Calculated properties

With HSE06 with spin–orbit coupling, we obtain for n-type carriers in LiK3P2O7 in C222_1 a Seebeck coefficient at 300 K (doping 1e+18 per cm³) of -408 μV/K, a Seebeck coefficient at 300 K (doping 1e+19 per cm³) of -216 μV/K and a Seebeck coefficient at 300 K (doping 1e+20 per cm³) of -70 μV/K.